At the DFT-PBEsol level, Ta4WMoPt2 [Amm2] shows a mean atomic volume of 16.5 Å³/atom.
At the DFT (LDA) level, cubic Ba<sub>3</sub>MgO [No. 221] shows a mean atomic volume of 31.7 Å³/atom.
At the SevenNet-0 (machine-learned potential) level, hexagonal CaPdO<sub>3</sub> [No. 186] shows a mean atomic volume of 13.8 Å³/atom.
At the r²SCAN+rVV10 level, tetragonal BaSrTa<sub>2</sub>N<sub>2</sub>Se<sub>4</sub> [No. 107] shows a mean atomic volume of 22.1 Å³/atom.